Simulation summary

When aqueous [Sn(C2H6O7P2)(OH)(H2O)]⁻ (distorted seesaw, singlet, ligand bound by 2 phosphoryl O, protonated at alcohol O and phosphoryl O ×2; ligand, in any protonation state: 1-hydroxyethane-1,1-diphosphonate) is calculated with ωB97M-V/SMD//B3LYP-D4 with no outer waters, the intrinsic atomic orbital charge on Sn is 1.10 e, the intrinsic atomic orbital charge on the 1-hydroxyethane-1,1-diphosphonate ligand is -1.71 e, the intrinsic atomic orbital charge on the water ligand is 0.08 e, the intrinsic atomic orbital charge on the hydroxide ligand is -0.47 e and the intrinsic atomic orbital charge on the most positive H is 0.420 e.